a-In2O3, O atom (of a hydroxyl; neighbours In at 2.15 Å (which has 6 O), In at 2.20 Å (6 O), In at 2.29 Å (6 O); H at 0.978 Å; 0.98 Å from the defect) at interstitial H (charge -1; as a hydroxyl; nearest metals In at 2.6 Å, In at 2.7 Å, In at 2.7 Å, In at 2.7 Å and In at 2.9 Å)
functional: r2SCAN
remark: not checked against measurements; a learned potential made the glass; it may ionize in a larger cell; metals trap two of the electrons, and in HSE06 such forms are almost never as stable as charge +1; without the cell's charged background, about 0.2 eV higher per unit of positive charge; with the core hole its sign may differ
initial-state contribution to the O 1s binding energy shift from the average over O atoms in the defect-free film: 1.09 eV
ΔE_B(O 1s, initial state) with respect to the same site in the defect-free cell: 0.95 eV

Ga-Zn-O in the amorphous phase (Ga:Zn at. ratio 5:1), O atom (bonded to 2 Ga and 1 Zn; 2.87 Å from the defect) at interstitial H (charge -1; as a hydroxyl; nearest metals Ga at 2.3 Å, Ga at 2.4 Å, Ga at 2.4 Å, Zn at 2.7 Å and Ga at 3.1 Å)
functional: r2SCAN
remark: not checked against measurements; a learned potential made the glass; metals trap two of the electrons; includes a lasting rearrangement of the glass; without the cell's charged background, about 0.2 eV higher per unit of positive charge; with the core hole its sign may differ
initial-state contribution to the O 1s binding energy shift from the average over O atoms in the defect-free film: -0.80 eV
ΔE_B(O 1s, initial state) with respect to the same site in the defect-free cell: -0.26 eV

In-Zn-O in the amorphous phase (In:Zn at. ratio 2:1), O atom (bonded to 4 In; 2.66 Å from the defect) at an O vacancy holding two H (charge +2; as one H on metal and a hydroxyl; the missing O was bonded to 4 In; nearest metals In at 1.9 Å, In at 2.0 Å, In at 2.4 Å, In at 2.6 Å and In at 3.3 Å)
functional: r2SCAN
remark: not checked against measurements; a learned potential made the glass; includes a lasting rearrangement of the glass; without the cell's charged background, about 0.2 eV higher per unit of positive charge; with the core hole its sign may differ
initial-state contribution to the O 1s binding energy shift from the average over O atoms in the defect-free film: 0.39 eV
ΔE_B(O 1s, initial state) with respect to the same site in the defect-free cell: 0.14 eV

amorphous In-Ga-Zn-O (In:Ga:Zn = 2:3:1), O atom (bonded to 2 In and 2 Ga; to 1 In and 2 Ga without the defect; 3.34 Å from the defect) at an O vacancy holding one H (charge +1; as H on metal; the missing O was bonded to 1 In and 2 Ga; nearest metals Ga at 1.8 Å, In at 1.9 Å, Ga at 2.8 Å, Ga at 3.3 Å and Ga at 3.4 Å)
functional: r2SCAN
remark: not checked against measurements; a learned potential made the glass; without the cell's charged background, about 0.2 eV higher per unit of positive charge; with the core hole its sign may differ
initial-state contribution to the O 1s binding energy shift from the average over O atoms in the defect-free film: 0.40 eV
ΔE_B(O 1s, initial state) with respect to the same site in the defect-free cell: 0.06 eV

amorphous In-Ga-Zn oxide (In:Ga:Zn = 2:1:2), O atom (bonded to 2 In and 2 Ga; 3.86 Å from the defect) at interstitial H (charge +1; as a hydroxyl; nearest metals Ga at 2.4 Å, Zn at 2.4 Å, Ga at 2.9 Å, Zn at 3.0 Å and In at 3.3 Å)
functional: r2SCAN
remark: not checked against measurements; a learned potential made the glass; without the cell's charged background, about 0.2 eV higher per unit of positive charge; with the core hole its sign may differ
initial-state contribution to the O 1s binding energy shift from the average over O atoms in the defect-free film: 0.71 eV
ΔE_B(O 1s, initial state) with respect to the same site in the defect-free cell: -0.08 eV

In-Zn-O in the amorphous phase (In:Zn at. ratio 1:1), O atom (bonded to 3 In and 1 Zn; 2.58 Å from the defect) at an O vacancy (charge +2; the missing O was bonded to 2 In and 2 Zn; nearest metals Zn at 2.1 Å, In at 2.3 Å, Zn at 2.5 Å, In at 3.0 Å and In at 3.6 Å)
functional: r2SCAN
remark: not checked against measurements; a learned potential made the glass; includes a lasting rearrangement of the glass; without the cell's charged background, about 0.2 eV higher per unit of positive charge; with the core hole its sign may differ
initial-state contribution to the O 1s binding energy shift from the average over O atoms in the defect-free film: 0.61 eV
ΔE_B(O 1s, initial state) with respect to the same site in the defect-free cell: 0.43 eV

Ga-Zn-O in the amorphous phase (Ga:Zn at. ratio 1:1), O atom (bonded to 2 Ga and 2 Zn; 3.36 Å from the defect) at an O vacancy holding one H (charge +1; as H on metal; the missing O was bonded to 1 Ga and 2 Zn; nearest metals Zn at 1.7 Å, Zn at 2.0 Å, Ga at 2.9 Å, Ga at 3.0 Å and Ga at 3.4 Å)
functional: r2SCAN
remark: not checked against measurements; a learned potential made the glass; without the cell's charged background, about 0.2 eV higher per unit of positive charge; with the core hole its sign may differ
initial-state contribution to the O 1s binding energy shift from the average over O atoms in the defect-free film: 0.47 eV
ΔE_B(O 1s, initial state) with respect to the same site in the defect-free cell: 0.02 eV

amorphous In-Ga-Zn oxide (In:Ga:Zn = 5:1:6), O atom (bonded to 2 In and 1 Zn; 3.04 Å from the defect) at interstitial H (charge -1; as H on metal; nearest metals In at 1.8 Å, Ga at 2.2 Å, Zn at 2.6 Å, Zn at 2.7 Å and Ga at 2.9 Å)
functional: r2SCAN
remark: not checked against measurements; a learned potential made the glass; usually not the lowest form at this charge; without the cell's charged background, about 0.2 eV higher per unit of positive charge; with the core hole its sign may differ
initial-state contribution to the O 1s binding energy shift from the average over O atoms in the defect-free film: -0.12 eV
ΔE_B(O 1s, initial state) with respect to the same site in the defect-free cell: -0.18 eV

amorphous In-Ga-Zn-O (In:Ga:Zn = 1:3:6), O atom (bonded to 1 In, 1 Ga and 2 Zn; 3.05 Å from the defect) at an O vacancy holding two H (charge +2; as one H on metal and a hydroxyl; the missing O was bonded to 3 In and 1 Zn; nearest metals In at 2.2 Å, In at 2.4 Å, Zn at 2.5 Å, In at 3.1 Å and In at 3.2 Å)
functional: r2SCAN
remark: not checked against measurements; a learned potential made the glass; without the cell's charged background, about 0.2 eV higher per unit of positive charge; with the core hole its sign may differ
initial-state contribution to the O 1s binding energy shift from the average over O atoms in the defect-free film: 0.23 eV
ΔE_B(O 1s, initial state) with respect to the same site in the defect-free cell: 0.19 eV

In-Zn-O in the amorphous phase (In:Zn at. ratio 1:2), O atom (bonded to 2 In and 2 Zn; 3.21 Å from the defect) at interstitial H (charge -1; as H on metal; nearest metals Zn at 1.7 Å, Zn at 1.8 Å, In at 2.9 Å, Zn at 3.0 Å and Zn at 3.2 Å)
functional: r2SCAN
remark: not checked against measurements; a learned potential made the glass; usually not the lowest form at this charge; without the cell's charged background, about 0.2 eV higher per unit of positive charge; with the core hole its sign may differ
initial-state contribution to the O 1s binding energy shift from the average over O atoms in the defect-free film: 0.20 eV
ΔE_B(O 1s, initial state) with respect to the same site in the defect-free cell: 0.00 eV

amorphous In-Ga-Zn-O (In:Ga:Zn = 3:2:1), O atom (bonded to 2 In, 1 Ga and 1 Zn; 2.99 Å from the defect) at an O vacancy holding one H (charge +1; as H on metal; the missing O was bonded to 1 In, 1 Ga and 1 Zn; nearest metals Ga at 1.8 Å, In at 2.1 Å, Zn at 2.3 Å, Ga at 3.1 Å and In at 3.7 Å)
functional: r2SCAN
remark: not checked against measurements; a learned potential made the glass; without the cell's charged background, about 0.2 eV higher per unit of positive charge; with the core hole its sign may differ
initial-state contribution to the O 1s binding energy shift from the average over O atoms in the defect-free film: 0.20 eV
ΔE_B(O 1s, initial state) with respect to the same site in the defect-free cell: 0.18 eV

In-Ga-O in the amorphous phase (In:Ga at. ratio 2:1), O atom (bonded to 1 In and 2 Ga; to 2 In and 2 Ga without the defect; 2.74 Å from the defect) at interstitial H (charge -1; as H on metal; nearest metals Ga at 1.6 Å, In at 2.1 Å, In at 2.6 Å, In at 3.2 Å and In at 3.5 Å)
functional: r2SCAN
remark: not checked against measurements; a learned potential made the glass; usually not the lowest form at this charge; without the cell's charged background, about 0.2 eV higher per unit of positive charge; with the core hole its sign may differ
initial-state contribution to the O 1s binding energy shift from the average over O atoms in the defect-free film: -0.49 eV
ΔE_B(O 1s, initial state) with respect to the same site in the defect-free cell: -0.55 eV

a-InGaZnO4 (low density, 5.53 g/cc), O atom (bonded to 2 In and 1 Ga; to 2 In and 2 Ga without the defect; 3.17 Å from the defect) at interstitial H (charge -1; as H on metal; nearest metals Ga at 1.5 Å, Ga at 2.7 Å, Ga at 2.8 Å, Ga at 3.2 Å and Zn at 3.3 Å)
functional: r2SCAN
remark: not checked against measurements; a learned potential made the glass; usually not the lowest form at this charge; includes a lasting rearrangement of the glass; without the cell's charged background, about 0.2 eV higher per unit of positive charge; with the core hole its sign may differ
initial-state contribution to the O 1s binding energy shift from the average over O atoms in the defect-free film: -0.28 eV
ΔE_B(O 1s, initial state) with respect to the same site in the defect-free cell: -1.15 eV

amorphous In-Ga-Zn-O (In:Ga:Zn = 2:1:3), O atom (bonded to 1 In and 4 Zn; to 4 Zn without the defect; 3.24 Å from the defect) at interstitial H (charge +1; as a hydroxyl; nearest metals Zn at 2.4 Å, Zn at 2.5 Å, In at 2.5 Å, Ga at 2.7 Å and In at 2.7 Å)
functional: r2SCAN
remark: not checked against measurements; a learned potential made the glass; includes a lasting rearrangement of the glass; without the cell's charged background, about 0.2 eV higher per unit of positive charge; with the core hole its sign may differ
initial-state contribution to the O 1s binding energy shift from the average over O atoms in the defect-free film: -0.01 eV
ΔE_B(O 1s, initial state) with respect to the same site in the defect-free cell: 0.20 eV

amorphous In-Ga oxide (In:Ga = 3:1), O atom (bonded to 3 In and 1 Ga; 3.48 Å from the defect) at interstitial H (charge -1; as H on metal; nearest metals In at 1.8 Å, In at 1.9 Å, In at 2.9 Å, In at 3.2 Å and In at 3.3 Å)
functional: r2SCAN
remark: not checked against measurements; a learned potential made the glass; usually not the lowest form at this charge; without the cell's charged background, about 0.2 eV higher per unit of positive charge; with the core hole its sign may differ
initial-state contribution to the O 1s binding energy shift from the average over O atoms in the defect-free film: -0.12 eV
ΔE_B(O 1s, initial state) with respect to the same site in the defect-free cell: -0.01 eV

amorphous In-Ga oxide (In:Ga = 1:5), O atom (bonded to 3 Ga; 2.83 Å from the defect) at an O vacancy holding two H (charge 0; as two H on metals; the missing O was bonded to 3 Ga; nearest metals Ga at 2.0 Å, Ga at 2.1 Å, Ga at 2.5 Å, Ga at 3.4 Å and In at 3.5 Å)
functional: r2SCAN
remark: not checked against measurements; a learned potential made the glass; with the core hole its sign may differ
initial-state contribution to the O 1s binding energy shift from the average over O atoms in the defect-free film: -0.01 eV
ΔE_B(O 1s, initial state) with respect to the same site in the defect-free cell: -0.06 eV